Simulation summary

formula; space group; case; method; remark; result
Sn2HfRuO6; P4/mmm; at 4 GPa; revPBE; -; "density of electronic states g(E) within roughly 0.2 eV on either side of the Fermi level 0.356 states/eV per atom; degree of spin polarisation around E_F 3.37 %; maximum local spin moment 0.774 μB"
AlBP2; P3m1; -; PET-OMAD-S (machine-learned potential); -; average volume per atom 15.7 A^3/atom
trigonal Hf₄Se₁₀Zr; #164; ε_biax = -1.2% in the (0001) plane; PBE+D3(BJ); doubtful: the gap is so narrow that the bands may be crossed or inverted; calculated E_gap 0.04 eV
hexagonal Cd₄HgS₅; #186; -; PET-OMAD-S (machine-learned potential); -; average volume per atom 24.9 A^3/atom